Computed values

Task: estimate the HSE result for the (010) facet of palladium nickel telluride (Pd<sub>2</sub>NiTe<sub>2</sub>) in Ibam, #72 (film thickness 11.3 Å).
Answer: work function 4.73 eV

Q: What does SCAN+rVV10 give for the Ti-Au-Al compound TiAuAl in F-43m, #216?
A: The calculated widest gap near the Fermi level is 0.841 eV and the calculated gap between filled and empty levels is 0.841 eV.

Q: What does r²SCAN give for a (001)-oriented Sc<sub>4</sub>BBi<sub>2</sub> surface in I4/mmm, #139 (film thickness 22.4 Å)?
A: The mean distance to the nearest neighbour is 2.527 Å, the distance between the film's outermost nuclei is 19.66 Å and the shortest distance between two atoms is 2.260 Å.

Q: What does HSE give for As substituting for O in spinel ZnGa2O4 in Fd-3m (1 in 16) (remark: doubtful: it includes the strain energy of another functional's geometry)?
A: The substitution energy is 7.37 eV.

Q: What does GGA-PBEsol give for the (100) facet of Ti-Ir-Ga compound Ti<sub>5</sub>IrGa<sub>2</sub> in I4/mmm, #139 (film thickness 11.3 Å)?
A: The work function is 4.60 eV.

Q: What does HSE give for Ni substituting for Pb in galena (PbS) in Fm-3m (1 in 16)?
A: The substitution energy is 0.50 eV.

Task: estimate the BEEF-vdW result for CaMn2NP in Cmcm.
Answer: magnetic moment 0.60 μB/atom

Task: estimate the PBEsol+DMFT result for a neutral vacancy on the Pd sublattice (V<sub>Pd</sub>) in Cr-Pd-Au compound CrPdAu<sub>2</sub> in P4/mmm, #123 (supercell size: 32 atoms).
Answer: largest lasting moment of a d shell in the paramagnet 4.412 μB and largest instantaneous moment of a d shell 4.486 μB